Formula & Space group & Theory & Result \\
\hline
RuCrV2 & P4/mmm, #123 & r²SCAN & resistivity times mean free path along worst axis 14.7 ×10⁻¹⁶ Ω m²; spin polarisation of current 36 % \\
ScY3C2Te2 & P3m1, #156 & r²SCAN & resistivity times mean free path along worst axis 174 ×10⁻¹⁶ Ω m² \\
Rh2Th & P63/mmc, #194 & r²SCAN & resistivity times mean free path along worst axis 52.0 ×10⁻¹⁶ Ω m² \\
PdCoBa2O6 & C2/m, #12 & r2SCAN+U & resistivity times mean free path along worst axis 570 ×10⁻¹⁶ Ω m²; spin polarisation of current -100 % \\
Fe9Nb2Sc & R-3m, #166 & r²SCAN & resistivity times mean free path along worst axis 28.9 ×10⁻¹⁶ Ω m²; spin polarisation of current 21 % \\
ordered Ta1.5Nb0.5Ru & Cmmm, #65 & r²SCAN & resistivity times mean free path along worst axis 23.7 ×10⁻¹⁶ Ω m² \\
VCoNi2 & Amm2 & r²SCAN & resistivity times mean free path along worst axis 27.8 ×10⁻¹⁶ Ω m² \\
ZnMg5La6 & Cmmm, #65 & r²SCAN & resistivity times mean free path along worst axis 22.0 ×10⁻¹⁶ Ω m² \\